First-principles data

tetragonal Ba3LaN4 (space group I4/mmm) by DFT (PBEsol) (remark: without LO-TO splitting) → highest phonon wavenumber at q = 0 (without LO–TO splitting) 398 1/cm
monoclinic Zr2NiSi (space group P21/m) by DFT (PBEsol) (remark: without LO-TO splitting) → highest phonon wavenumber at q = 0 (without LO–TO splitting) 358 1/cm
tetragonal CdZnSn2As4 (space group I-4), under 4.5 GPa pressure by PET-OMat-S (machine-learned potential) → volume per atom 25.9 Å³/atom
orthorhombic V5Ga (space group Cmmm) by DFT (PBEsol) (remark: without LO-TO splitting) → highest phonon wavenumber at q = 0 (without LO–TO splitting) 318 1/cm
orthorhombic InVO4 (space group Cmcm), +0.75% [010]/[001] shear strain by SCAN+rVV10 → calculated direct band gap 3.507 eV
orthorhombic SnSi7 (space group Cmm2) by DFT (PBEsol) → volume per atom 22.8 Å³/atom
SiSn (space group P-6m2), +0.8% biaxial strain in the (0001) plane by hybrid DFT (HSE06) → lattice strain perpendicular to the (0001) planes -0.240 %
BePbZn2S4 (space group I-42m) by DFT (PBEsol) → volume per atom 20.3 Å³/atom
tetragonal CaAgGeSi2 (space group I4mm) by hybrid DFT (HSE06) → DOS within ~0.2 eV of E_F 0.198 states/eV per atom
cubic Sr3SiO5 (space group P-43m) by evGW0@r2SCAN → calculated electronic band gap 5.12 eV
orthorhombic HfZrB4 (space group Immm) by DFT (PBEsol) (remark: without LO-TO splitting) → highest phonon wavenumber at q = 0 (without LO–TO splitting) 802 1/cm
CaZrPt2Sn (space group I-4m2) by vdW-DF3-opt2 → DOS within ~0.2 eV of E_F 0.608 states/eV per atom